Calculated properties

When orthorhombic InCl (Cmcm, #63) is calculated with derived from G0W0 with the Wannier-Mott model (from r²SCAN), the calculated absolute deviation of the optical gap from 3.1 eV is 1.04 eV.